triclinic C12H4Br4Se2S4 [P-1, No. 2] was studied in r2SCANh, where its calculated lowest direct band-gap energy E_dir equals 0.418 eV.
tetragonal ordered Cd0.8Hg0.2Se [I-4, No. 82] was studied in r2SCANh, where its calculated lowest direct band-gap energy E_dir equals 1.162 eV.
Within HSE06+D3, monoclinic Hf3PtS2Se6 [P2/m, No. 10] is found to have a calculated lowest direct band-gap energy E_dir of 0.926 eV.
trigonal CdMg7S6Se2 [P3m1, No. 156] was studied in hybrid DFT (HSE06), where its calculated lowest direct band-gap energy E_dir equals 3.432 eV and its hole effective mass mh* harmonically averaged over directions equals 0.680 m_0.
hexagonal RbKNaSb [P63mc, No. 186] was studied in SOGGA, where its calculated lowest direct band-gap energy E_dir equals 0.350 eV.
trigonal CaAg2S2 [P-3m1, No. 164] was studied in hybrid DFT (HSE06), where its calculated lowest direct band-gap energy E_dir equals 1.868 eV, its hole effective mass mh* harmonically averaged over directions equals 0.469 m_0 and its median of the energy distribution of optical transitions equals 6.632 eV.
Within r2SCAN+D3(BJ), monoclinic W3MoSe4Te4 [Cm, No. 8] is found to have a calculated lowest direct band-gap energy E_dir of 1.173 eV.
Within hybrid DFT (HSE06), monoclinic C [C2/m, No. 12] (under uniaxial strain of +0.5% in the [100] direction) is found to have a calculated lowest direct band-gap energy E_dir of 6.011 eV and a hole effective mass mh* harmonically averaged over directions of 0.493 m_0. When unstrained C (diamond, Fd-3m) is measured, the smallest direct gap is 7.4 eV (300 K) and the hole mass is 1.1 m_e (300 K).
Ta3N5 [Cmcm] (+2.25% shear strain between [001] and [010]) was studied in GLLB-SC, where its calculated lowest direct band-gap energy E_dir equals 2.807 eV.
tetragonal RbMgCuTe2 [I-4m2, No. 119] (uniaxial ε_[110] = +3%, ε⊥ = 0) was studied in DD-RSH-CAM, where its calculated lowest direct band-gap energy E_dir equals 3.050 eV.
Within DFT (r2SCAN), rhombohedral Cd6S5Te [R3, No. 146] (P = 4.5 GPa) is found to have a calculated lowest direct band-gap energy E_dir of 1.543 eV.
Within hybrid DFT (HSE06), Ba2CuAgSb2 [P-6m2] is found to have a calculated lowest direct band-gap energy E_dir of 0.955 eV.
Within r2SCAN+D3(BJ), orthorhombic C2Cl4N3P [Cmcm, No. 63] (P = 1 GPa) is found to have a calculated lowest direct band-gap energy E_dir of 3.883 eV.
trigonal GaSnO3 [P-31m, No. 162] (lattice fixed to that of AlSnO3) was studied in DD-r2SCANH, where its calculated lowest direct band-gap energy E_dir equals 4.581 eV.
Within vdW-DF-cx, orthorhombic Na2Ge4O9 [Pca21, No. 29] is found to have a calculated lowest direct band-gap energy E_dir of 2.736 eV.
Within DD-r2SCANH, C7H8Se [P21] (at 1 GPa) is found to have a calculated lowest direct band-gap energy E_dir of 5.446 eV.